## trigonal Al₃As₆Ga₅InSb₃ (space group P31m)
PBE+D3(BJ) results
remark: doubtful: it includes the strain energy of another functional's geometry
ΔE_mix vs. P3m1 Ga₂AlSbAs₂ and P3m1 In₂AlSbAs₂: -5.867 meV per atom